First-principles data

GGA-PBE run on Sr2PdZnSi6 (Cm) finished: average DOS within approximately ±0.2 eV of the Fermi level = 0.241 states/eV per atom
LDA run on Si2N2O (Cmc21), +2.4% uniaxial strain along [100] finished: average electron effective mass = 0.48 mₑ